DFT results

Compound & Symmetry & System & Functional & Result \\
\hline
Mn-Fe-Ni compound MnFe₂Ni₉ & Cmmm & - & MACE-MPA-0 (machine-learned potential) & isotropic shear modulus μ (Hill approximation) 101.0 GPa; Hill-averaged Young's modulus 259.9 GPa \\
Fe-Mn-Ni compound FeMnNi & Fmm2 & +2% uniaxial strain along [100] & PBE & lattice parameter a 3.566 Å; unit-cell edge length b 3.558 Å; c 10.52 Å; crystallographic density D_x 8.432 g cm⁻³; mean nearest-neighbor separation 2.480 Å; minimum first-shell distance around Fe 2.465 Å \\
Cu₂NF & P4̄m2 & - & PBE & ΔH_f -0.16 eV/atom \\
KLaSn₂O₆ (potassium lanthanum tin oxide) & Pmm2 & - & MACE-MPA-0 (machine-learned potential) & ΔH_f -2.27 eV/atom \\
Sc₃Al₂InN₆ (scandium aluminum indium nitride) & P1̄ & P-1 order with 36% unlike pairs & LAK & calculated band-gap energy 2.00 eV \\
ordered CdS₀.₂₅Se₀.₇₅ & Cm & +3% uniaxial strain along [010], other dimensions held & PBEsol & mean nearest-neighbor separation 2.600 Å; minimum first-shell distance around Cd 2.556 Å; maximum first-shell Cd–neighbour separation r_max 2.658 Å \\
Al₄TeSe₂S & P3m1 & -1.5% biaxial strain in the (0001) plane & PBE+D3(BJ) & out-of-plane strain normal to (0001) 0.824 % \\
Hf₂ZrTiSi₄ (hafnium zirconium titanium silicide) & Pm & +1.5% shear strain between [010] and [001] & PET-MAD-S 1.6 (machine-learned potential) & ΔE vs. the undeformed cell 1.457 meV/atom; shear stress 1.917 GPa \\